According to r2SCAN, Sb substituting for Si in CoNi3Si8 (Fmmm) (1 in 16) has a lattice constant a of 7.665 Å, a lattice constant b of 7.660 Å, a lattice constant c of 10.88 Å, a mean distance from the doped site to its 4 nearest neighbours of 2.438 Å and a change in volume per atom of 4.458 %.
At the r2SCAN level, the (101) surface of Zr2Nb2Pd (I4/mmm) (13.1 Å film) shows a work function of 3.20 eV.
At the v2-sregTM level, a neutral missing hafnium atom (site 3 of 3) in Hf3VC2As2 (P3m1) (32-site supercell) shows a density of states within about 0.4 eV of the Fermi level of 0.464 states/eV per atom.
According to r2SCAN, the (010) Mg2ZrIr3 surface (Cmmm) (film thickness 13.4 Å) has a work function of 4.48 eV.
According to BLYP, FeAl3Si2 (Pbcn) (remark: doubtful: the average over energy may be far from the value at the Fermi level itself, and can even change the other way) has a density of states within about 0.4 eV of the Fermi level of 0.257 states/eV per atom.
According to PET-OMat-S (machine-learned potential), the (110) Mg3ZrPt2 surface (Pmc21) (film thickness 3.7 Å) has a surface energy of 1.21 J/m².
According to HISS+SOC, a thin (101)-oriented layer of RhAuIn4 (roughly 7 Å in thickness, a {111} face of the cubic parent, outermost indium substituted with aluminum) has a work function of 4.07 eV.
At the HSE06 level, the (10-10) surface of AgAlSe2 (R-3m) (6.4 Å film) shows an ionization potential of 5.19 eV.
According to PBEsol+DMFT, the (001) RhGa4 surface (P-421c) (film thickness 6.5 Å) has a largest lasting moment of a d shell in the paramagnet of 0.042 μB, a largest instantaneous moment of a d shell of 1.155 μB and a mass enhancement of the quasiparticles of 1.033.
According to MACE-MPA-0 (machine-learned potential), Ni2AuCu (I-4m2) has an elastic constant C44 of 82.92 GPa, a Poisson's ratio (Hill average) of 0.339, a longitudinal speed of sound in a polycrystal of 4.334 km/s, a transverse speed of sound in a polycrystal of 2.138 km/s and an elastic Debye temperature of 304.7 K.
At the vdW-DF-C09 level, CrCoP (Pnma) shows a net moment of 0.45 μB per atom.
According to HSEsol, the (100) surface of Hf6MoAl (I4/mmm) (6.8 Å film) has a work function of 4.17 eV.
At the PBEsol+D3(BJ) level, the (11-20) Ga3AlP3Sb surface (R3m) (film thickness 9.9 Å) shows an ionization potential of 4.84 eV.
According to PBEsol, GdNbO4 (P2/c) has an energy of formation of -3.26 eV per atom.
At the r²SCAN+SOC level, GaGe2Bi (I-42d) shows a density of states within about 0.4 eV of the Fermi level of 0.112 states/eV per atom.
At the HSE06 level, K substituting for Mo (site 1 of 2) in MoN (P63/mmc) (1 in 16) shows a density of states within about 0.4 eV of the Fermi level of 0.276 states/eV per atom.
According to r2SCAN, the (100) V4Ru4Ni5 surface (I4/m) (film thickness 9.2 Å) has a density of states within about 0.2 eV of the Fermi level of 0.831 states/eV per atom.
According to WC, the (010) Sr2HfBiO6 surface (P21/c) (film thickness 8.9 Å) (remark: doubtful: it includes the strain energy of another functional's geometry) has a surface energy of 0.99 J/m².
At the LAK level, the (110) MgHN surface (Ama2) (film thickness 5.3 Å) (remark: doubtful: it includes the strain energy of another functional's geometry) shows a surface energy of 1.07 J/m².
At the r2SCAN level, neutral copper on the sulfur site in FeCu4S4 (I-42m) (36-atom cell, chemical potentials of the pure elements) shows a defect formation energy of 3.04 eV.
According to r2SCAN, niobium substituting for hafnium (site 3 of 3) in Hf5TiN6 (P-6m2) (on 1 of 20 sublattice sites) has a substitution energy of 1.17 eV.
At the HSE06 level, a neutral Sb vacancy (site 1 of 3) in Ca2MgPd3Sb4 (P-4m2) (30-atom cell) shows a density of states within about 0.4 eV of the Fermi level of 0.312 states/eV per atom.
At the LDA level, a neutral missing antimony atom (site 2 of 3) in In3Al4P4Sb3 (R3m) (42-atom cell, chemical potentials of the pure elements) (remark: doubtful: it includes the strain energy of another functional's geometry) shows a defect formation energy of 0.10 eV.
According to PBEsol, the (101) LuPb2 surface (I4/mmm) (film thickness 14.5 Å) has a work function of 3.93 eV.